Calculated properties

crystal	space group	case	theory	remark	result
gaseous PtF	-	name: platinum monofluoride	ωB97M-V//ωB97X-D3(BJ)	not checked against measurements; includes a large, rough spin-orbit shift	vertical ionization potential 9.96 eV
SiO2/4H-SiC stack with (0001) and (000-1) interfaces (model 2)	-	C atom (bonded to 3 Si at 1.84 Å; 0.0 Å from the defect's centre; 0.9 Å into the 4H-SiC from the interface at the C face (000-1) of 4H-SiC) at a C dangling bond (backed by three Si) (charge 0; spin moment 1 μB; 0.9 Å into the 4H-SiC from the interface at the C face (000-1) of 4H-SiC) in a stack	HSE	one small model of the interface	q_C (IAO, ground state) -0.82 e
dissociation of adsorbed Mo(CH2CHCHCH2) into adsorbed Mo(CH2CHCHCH) and H on Mo(110)	-	-	harmonic transition-state theory on rev-vdW-DF2	this method missed its lab check on barriers	log10(k_f/s⁻¹) at 200 °C 6.9; log10(k_f/s⁻¹) at 300 °C 8.0; log10(k_f/s⁻¹) at 400 °C 8.9; log10 of the site-normalized backward rate constant in s⁻¹ at unit coverages, 300 °C 3.8
gaseous SF4Br⁻	-	singlet, anion of: bromotetrafluorosulfur	ωB97X-D3(BJ)	-	Hirshfeld atomic charge of S 0.42 e; min. signed Hirshfeld charge on one F atom -0.25 e; maximum F partial atomic charge (Hirshfeld) -0.10 e; Hirshfeld atomic charge of Br -0.64 e
Ge–H bond scission by OH⁻(aq) in the Ge(GeH3)2(OH)-H cluster model of germanium	-	associative pathway, 3 additional explicit waters, etchant concentration 1 mol/L	LC-ωPBE-D3(BJ)/SMD//B3LYP-D4	this method missed its lab check; the change with temperature is unreliable; rough, as its top isn't a saddle; ωB97M-V's barriers for Ge and SiGe are far above those from measured etch rates	decadic logarithm of the Eyring–Polanyi rate per bond in s⁻¹ at 80 °C with etchant at 1 mol dm⁻³ -4.7
gas-phase conversion of AlCl3 to AlCl2I via protonolysis by HI with release of HCl	-	-	CCSD(T)//ωB97X-D3(BJ)	-	molar reaction enthalpy Δ_rH at T = 298 K 10.7 kJ/mol
isolated neutral P–Fe atom pair	-	Φ = V/V_C, with V_C the bare-nucleus Coulomb repulsion, lowest electronic state found	scalar-relativistic r2SCAN	not checked against measurements	Coulomb screening function at an internuclear distance of 0.2 Å 0.266; Coulomb screening function at an internuclear distance of 0.25 Å 0.212; Coulomb screening function at an internuclear distance of 0.3 Å 0.166; Coulomb screening function at an internuclear distance of 0.35 Å 0.132; Coulomb screening function at an internuclear distance of 0.4 Å 0.105; Coulomb screening function at an internuclear distance of 0.45 Å 0.0852
α-quartz GeO2	P3121	vacancy of Ge, charge -1, spin 1/2, about C1 symmetry, nucleus: O with 1 Ge at 1.77 Å, with the most spin	DD-PBE0 on HSE06 geometries	this charge is never the stable one	¹⁷O A_iso -42.2 MHz; ¹⁷O anisotropic hfi parameter (A∥ − a)/2 -139 MHz; ¹⁷O quadrupolar coupling constant C_Q -14.9 MHz; site spin magnetisation (Voronoi-cell integration) 0.968 electrons
dissociation of adsorbed CH2CHCCH into adsorbed CH2CHCC and an adsorbed H atom on Si-terminated PtSi(011) (axes b < a < c)	-	-	optB88-vdW//rev-vdW-DF2	the same calculation in rev-vdW-DF2 missed its lab check	E_TS − E_IS, with the adsorbed reactant as initial state 2.06 eV; E_TS − E(gas-phase reactant) -0.78 eV
clean Au(111) single-crystal surface	-	ordered monolayer of the phosphonic acid C8H19O3P (R-PO(OH)2 → RPO3* + H2, R = octyl), surface density 3.92 molecules per nm², 2 in each cell	BEEF-vdW on rev-vdW-DF2 geometries	this kind of calculation missed its lab check; such changes were mostly too negative; without the herringbone reconstruction	work function change upon coating 0.35 eV
gaseous HfH(NMe2)3⁺	-	doublet, cation of: tris(dimethylamido)hydridohafnium	ωB97X-D3(BJ)	-	lowest Hirshfeld spin population (N_α − N_β) of one dimethylamido ligand 0.02; maximum Hirshfeld spin population on a single dimethylamido ligand 0.89
V_O in a-In-Ga-Zn-O (In:Ga:Zn = 3:1:1)	-	O site coordinated to 3 In, mean of 4 sites	HSE	a learned potential made the glass; probably too shallow; leaves out levels buried in the valence band; some of its traps are shallow in r2SCAN, and may ionise in a larger cell	filled KS defect level referenced to the conduction-band minimum, charge 0 -1.22 eV
YAG (Y3Al5O12)	Ia-3d	Mg on Y's site	DD-RSH-CAM	-	shortest Mg–O separation, defect charge 0 2.03 Å; off-center distance of the Mg dopant, charge state 0 0.57 Å; shortest Mg–O separation, defect charge -1 2.22 Å; off-center distance of the Mg dopant, charge state -1 0.02 Å
interstitial C at the Σ5 (210)[001] symmetric tilt grain boundary in fluorite NiSi2	-	preferred interstitial site, areal solute density 1/1.30 nm⁻²	r²SCAN	not checked against measurements	solute segregation energy from a bulk interstitial position in NiSi2 (negative for binding) -2.89 eV
an isolated pair of neutral Mo and Tc atoms	-	lowest electronic state found, head-on collision, by centre-of-mass energy	scalar-relativistic LDA	not checked against measurements	distance of closest approach at 1 eV 1.548 Å; distance of closest approach at 3 eV 1.516 Å; distance of closest approach at 10 eV 1.433 Å; distance of closest approach at 30 eV 1.300 Å; distance of closest approach at 100 eV 1.100 Å; distance of closest approach at 300 eV 0.899 Å
4H-carborundum	-	O dopant on a C site, 4H structure, h site of the C sublattice, defect charge +2, 1 × 10^20 defects per cm³, scattering by free carriers omitted	PBEsol (partly with r2SCAN force constants) + T-matrix and Boltzmann transport	the same calculation in r2SCAN missed its lab check on dopants that give free carriers; the defect's scattering is probably a little low	avg. phonon-defect relaxation rate 1/τ_def (f = 2 THz) 0.15 ns⁻¹; avg. phonon-defect relaxation rate 1/τ_def (f = 3 THz) 0.95 ns⁻¹; avg. phonon-defect relaxation rate 1/τ_def (f = 4 THz) 4.5 ns⁻¹; avg. phonon-defect relaxation rate 1/τ_def (f = 6 THz) 160 ns⁻¹; avg. phonon-defect relaxation rate 1/τ_def (f = 8 THz) 55 ns⁻¹; avg. phonon-defect relaxation rate 1/τ_def (f = 12 THz) 55 ns⁻¹
an isolated pair of neutral P and K atoms	-	lowest electronic state found, relative to the separate atoms	scalar-relativistic LDA	not checked against measurements	interaction potential at an internuclear distance of 1 Å 80.01 eV; interaction potential at an internuclear distance of 1.1 Å 50.89 eV; interaction potential at an internuclear distance of 1.2 Å 32.37 eV; interaction potential at an internuclear distance of 1.3 Å 20.70 eV; interaction potential at an internuclear distance of 1.4 Å 13.34 eV; interaction potential at an internuclear distance of 1.5 Å 8.655 eV
cubic Al3Sc (scandium trialuminide)	Pm-3m, No. 221	freestanding 0.72-nm-thick (110)-oriented thin film, 5 atomic layers, Al-terminated on both sides, ordered F adlayer of 4.2 atoms/nm² on the top surface, T = 300 K, transport along [1-10]	r²SCAN	not checked against measurements	ballistic conductance per unit width 4.98 G₀/nm; ballistic conductance per unit area 0.535 ×10¹⁵ S/m²; bulk-normalized ballistic conductance per area 0.936; conductivity relative to bulk at the same constant relaxation time 0.598; ballistic conductance ratio G/G_clean (same crystallographic direction) 0.819
amorphous mixed oxide of indium, gallium and zinc in the atomic proportions 2:1:2	-	O atom (bonded to 2 In and 1 Ga at 1.88 to 2.12 Å), pristine, quenched model 2	HSE06 on r2SCAN geometries	such values missed their lab check; a learned potential made the glass	¹⁷O quadrupolar coupling constant C_Q 5.47 MHz
amorphous In-Ga-Zn oxide (In:Ga:Zn = 5:1:6)	-	Zn atom (bonded to 5 O; 3.81 Å from the defect) at interstitial H (charge +1; as a hydroxyl; nearest metals Zn at 2.5 Å, In at 2.6 Å, In at 2.7 Å, In at 3.1 Å and Ga at 3.2 Å)	r²SCAN	such values missed their lab check; a learned potential made the glass	⁶⁷Zn quadrupolar coupling constant C_Q -27.6 MHz; asymmetry η_Q of the quadrupole coupling tensor 0.67
asymmetric 80° GB in hcp Ru with (-8 5 3 1) of one grain parallel to (1 3 -4 -11) of the other	-	-	LAK + Landauer transport	the same calculation in r2SCAN missed its lab check	ASR (area-specific resistance) 0.631 fΩ m²; mean electron reflection probability for incidence from the (-8 5 3 1) grain 46.1 %; mean electron reflection probability for incidence from the (1 3 -4 -11) grain 54.9 %; Landauer conductance per unit cross-sectional area 0.8003 ×10¹⁵ S/m²
isolated neutral Be–N atom pair	-	lowest-energy state found, with respect to the isolated atoms	scalar-relativistic PBE0	not checked against measurements	interaction potential at an internuclear distance of 0.6 Å 54.17 eV; interaction potential at an internuclear distance of 0.7 Å 35.01 eV; interaction potential at an internuclear distance of 0.8 Å 20.79 eV; interaction potential at an internuclear distance of 0.9 Å 10.91 eV; interaction potential at an internuclear distance of 1 Å 4.942 eV; interaction potential at an internuclear distance of 1.1 Å 1.581 eV
hydroxylated α-cristobalite SiO2(101) (single silanols, 4.9 OH/nm²)	-	Hf atom (in H3HfO3; bonded to 3 O, and to 2 O of the surface) of the adsorbed product of the step O-HfCl(OH)2* + H2O → O-Hf(OH)3* + HCl (earlier: HfCl4 binds at O-H and loses Cl as HCl, then H2O replaces the grafted group's Cl with OH, releasing HCl (twice)), adsorbed at an areal density of 0.61/nm²	PBEsol ΔSCF on r2SCAN+rVV10 geometries	its lab check passed, but had no case like this; its calibration, in a metal, may not carry over; the product may have lower forms; less sure for a transition metal in a compound	E_B(Hf 4f7/2) (adsorbate-free surface E_vac = 0, calibrated to one experimental line) 22.52 eV
gas-phase dissociative ionization e⁻ + PhEt → CH2Ph⁺ + CH3 + 2 e⁻	-	parent molecule: ethylbenzene	ωB97M-V//ωB97X-D3(BJ)	-	thermochemical reaction threshold ΔE(0 K) 10.49 eV
amorphous mixed oxide of indium, gallium and zinc in the atomic proportions 1:4:1	-	In atom (bonded to 5 O; to 6 O without the defect; 2.82 Å from the defect) at an O vacancy (charge +2; the missing O was bonded to 1 In and 2 Ga; nearest metals Ga at 1.7 Å, Ga at 2.1 Å, In at 2.8 Å, Zn at 3.0 Å and Ga at 3.4 Å)	r²SCAN	such values missed their lab check, which had only other elements; a learned potential made the glass	indium-115 quadrupolar coupling C_Q -261 MHz; asymmetry η_Q of the quadrupole coupling tensor 0.33
orthorhombic Ni3Sb	-	in the setting with a < b	GGA-PBEsol	not checked against measurements	ballistic-limit conductance per cross-sectional area, current crossing the (111) plane 0.889 ×10¹⁵ S/m²; direction-averaged specific Sharvin conductance 0.862 ×10¹⁵ S/m²
monoclinic hafnium dioxide	P21/c, No. 14	As dopant on an O site, charge -1, on the O site with 3 Hf at 2.04 to 2.14 Å, atom: O with 3 Hf at 2.08 to 2.18 Å and 1 O at 2.64 Å, 2.7 Å from the defect	PBEsol ΔSCF on r2SCAN geometries	such values missed their lab check	O 1s core-level shift relative to the same site in the perfect crystal -0.67 eV; O 1s core-level binding energy shift relative to the average over O sites in the perfect crystal -0.91 eV
cubic indium sesquioxide	-	Ni dopant on an In site, most stable configuration of each charge state	DD-r2SCAN	not checked against measurements	relaxation volume ΔV_rel of the 0 charge state -9.3 Å^3
the reaction SiBr3Cl* → SiBr3* + Cl* on Si-terminated C54-TiSi2(111)	-	-	harmonic transition-state theory on rev-vdW-DF2	this method missed its lab check on barriers	log10(k_f/s⁻¹) at 200 °C 6.9; log10(k_f/s⁻¹) at 300 °C 7.9; log10(k_f/s⁻¹) at 400 °C 8.6; log10 of the site-normalized backward rate constant in s⁻¹ at unit coverages, 300 °C -0.4; log₁₀ of the surface reaction probability per collision from the gas phase at 300 °C -5.4
Si0.5Ge0.5 (100) (2x1, H termination, 1 H/dimer atom)	-	reaction Si-H* + ZrCl4 → Si-ZrCl3* + HCl (ligand exchange on a hydrogen-ended surface), A = 1.22 nm² per surface cell	r2SCAN+rVV10	not checked against measurements; one random arrangement of the alloy	precursor-state adsorption energy before reaction (negative = bound) -0.51 eV; reaction energy with both reactants and products at infinite separation 1.35 eV; energy of reaction from isolated reactants to adsorbed products, before any product desorbs 0.93 eV; product desorption energy 0.43 eV
amorphous Si3N4 with 4.3 NH2 and 4.3 NH per nm²	-	reaction N-H* + Ru(acac)3 → N-Ru(acac)2* + Hacac (Ru(acac)3 = tris(acetylacetonato)ruthenium) at a full inhibitor layer of acetic acid (bound by AcOH + NH2* → C2H3O2* + NH3; 4.3 per nm²), less one molecule per cell,, 1.16 nm² cell, gas at 10 Pa	transition-state theory on r2SCAN+rVV10	not checked against measurements; from a constrained structure, not a true saddle; its edge-sharing tetrahedra may be unusually reactive; one patch of a glass that a learned potential made; the slab has a lower form; with estimated vibrations	Arrhenius activation energy of the surface reaction starting from the adsorbed state at 250 °C 2.61 eV; log10(ν / s⁻¹) of the reaction out of the adsorbed state at 250 °C 11.6; log10 of the rate constant from the adsorbed state in s⁻¹ at 250 °C -13.5; base-10 logarithm of the reactive sticking coefficient, 250 °C -22.6
Si3Ge (P-4m2) with In on 0.694% of the Si sites (2.5×10²⁰ cm⁻³)	-	ordered alloy, periodic array of neutral dopants, site beside 2 Si and 2 Ge, at the undoped r2SCAN lattice, a competing form, moved to the site beside 4 Si, site symmetry -42m	r²SCAN	not checked against measurements	energy relative to the preferred form with site symmetry mm2 0.19 eV; average bond length around In 2.522 Å; deviation of the indium position from the ideal site 0.00 Å